When the (110) surface of Ag5Ga4 (I4/mmm) (14.0 Å film) is calculated with GGA-PBEsol (remark: doubtful), the electronic DOS in a window of about ±0.2 eV centered on the Fermi energy is 0.302 states/eV per atom. When a film with its surfaces parallel to the (10-10) planes of MgSc2B6 (t_film ≈ 14 Å, surface ∥ parent {11-20}_hex, Y replacing the outermost Sc) is calculated with HSE06 (remark: doubtful), the work function Φ is 2.90 eV. When the Sr2CaAu(100) surface (Pnma) (film thickness 11.9 Å) is calculated with r²SCAN, the electronic DOS in a window of about ±0.2 eV centered on the Fermi energy is 0.853 states/eV per atom. When the point defect Ni_Zn in chalcopyrite zinc silicon arsenide (sublattice concentration 1/8) is calculated with DSH, the total magnetization of the cell is 2 Bohr magnetons and the largest local spin magnetic moment μ_spin is 1.298 Bohr magnetons. When the point defect Fe_Sn in Mn2CoSn (F-43m) (25% Fe-doped) is calculated with rev-vdW-DF2, the electronic DOS in a window of about ±0.4 eV centered on the Fermi energy is 0.772 states/eV per atom, the near-E_F spin polarization is 42.74 %, the total magnetization of the cell is 16.05 Bohr magnetons and the largest local spin magnetic moment μ_spin is 3.214 Bohr magnetons. When the Mg6RhAg2(10-10) surface (P-3m1) (film thickness 8.0 Å) is calculated with BEEF-vdW (remark: doubtful), the electronic DOS in a window of about ±0.2 eV centered on the Fermi energy is 0.487 states/eV per atom. When the point defect Vac_As× (site 1 of 2) in ordered GaP0.5As0.5 (Pmc21) (supercell size: 32 atoms) is calculated with r2SCAN+D4 (remark: doubtful), the total magnetization of the cell is 0.333 Bohr magnetons and the largest local spin magnetic moment μ_spin is 0.043 Bohr magnetons. We ran r2SCAN+rVV10 on the point defect W_Mo (next to 7 Mo, 6 Nb and 1 V) in NbVMo3 (C2/c) (sublattice concentration 1/18) and found that its electronic DOS in a window of about ±0.4 eV centered on the Fermi energy is 0.594 states/eV per atom. We ran SevenNet-0 (machine-learned potential) on Co8Si (I4/mmm) and found that its Voigt–Reuss–Hill shear modulus is 66.28 GPa, its VRH-averaged elastic modulus E is 180.0 GPa, its stiffness matrix element C11 is 321.2 GPa, its stiffness matrix element C12 is 127.7 GPa, its stiffness matrix element C13 is 188.9 GPa and its stiffness matrix element C33 is 250.1 GPa. We ran LDA on a nanosheet of YHBrI (R3m) (thickness of 2 layers) (remark: doubtful) and found that its EA is 3.47 eV. When the SrMgAu2Ge2(11-20) surface (P-3m1) (film thickness 6.6 Å) is calculated with GGA-PBEsol, the electronic DOS in a window of about ±0.2 eV centered on the Fermi energy is 0.498 states/eV per atom. When a neutral Au-on-Ni antisite in ScNi2Au (P4/mmm) (32-atom cell) is calculated with HISS, the electronic DOS in a window of about ±0.4 eV centered on the Fermi energy is 0.282 states/eV per atom.